First-principles data

PBEsol predicts that orthorhombic PdRb2S2 in #71 (-0.5% uniaxial deformation along [100]) (remark: without LO-TO splitting) has a highest-frequency Γ mode without LO–TO splitting of 320 cm-1.
PBEsol predicts that rhombohedral boron subphosphide in #166 (under an applied pressure of 10 GPa) (remark: without LO-TO splitting) has a highest-frequency Γ mode without LO–TO splitting of 1118 cm-1.
PBEsol predicts that rhombohedral BaAs2B2O7 in #155 (at the lattice parameters of BaSb2B2O7) (remark: without LO-TO splitting) has a highest-frequency Γ mode without LO–TO splitting of 1179 cm-1.
PBEsol gives orthorhombic SnPSe in #71 (remark: without LO-TO splitting) a highest-frequency Γ mode without LO–TO splitting of 614 cm-1.
optB86b-vdW gives monoclinic AuPS2 in #6 ((100)-plane biaxial strain: +2%) (remark: without LO-TO splitting) a highest-frequency Γ mode without LO–TO splitting of 554 cm-1.
PBEsol predicts that cubic RuNbTa2 in #225 (remark: without LO-TO splitting) has a highest-frequency Γ mode without LO–TO splitting of 235 cm-1.
PBEsol0+SOC predicts that tetragonal Cd2RbCsP2 in #99 (remark: without LO-TO splitting) has a highest-frequency Γ mode without LO–TO splitting of 260 cm-1.
PBEsol predicts that Sr2GaTaO6 in I4/m (remark: without LO-TO splitting) has a highest-frequency Γ mode without LO–TO splitting of 836 cm-1.